Simulation summary

crystal, case, functional, remark, shortest bond length Cl-Mo (to the surface) [Å], longest bond length Cl-Mo (to the surface) [Å], height above the adsorbate-free surface's top heavy atom [Å]
half-monolayer (2×1) phase of O in triply coordinated sites on Mo(110), "Cl atom (bonded to 3 Mo of the surface) of reacted ClF3 (split into Cl (on Mo) and 3 × F (on Mo)), coverage 0.89 per nm²", r2SCAN+rVV10, other products may be lower, 2.47, 2.69, 0.9